First-principles data

PET-OMat-S (machine-learned potential) gives the L12 MnPt3(111) surface (11.3-Å-thick slab) a γ_surf of 1.56 J/m².
HSE06@PBE predicts that the rock-salt BrNa(001) surface (space group No. 225) (11.9-Å-thick slab) has a calculated energy gap of 5.41 eV. In experiments on bulk BrNa (NaCl structure, Fm-3m), the band gap is 7.5 eV.
DFT (r2SCAN) gives a Ta dopant on a Nb site in hexagonal N2NbV (space group No. 187) (x_Ta = 11.1%) an a-axis length of 2.857 angstrom, a c of 5.520 angstrom, a mean distance between the dopant and its 6 nearest neighbours of 2.196 angstrom and a per-atom volume change ΔV/V0 of 0.015 %.
DFT (PBE) gives cubic AlAu2Mn (space group No. 225) a mean density of states in a window of roughly ±0.2 eV centred on EF of 0.405 states/eV per atom, a mean Fermi speed of 8.015 10⁵ m/s, a spin polarization around the Fermi energy of -27.00 % and a maximum local spin moment of 3.691 Bohr magnetons.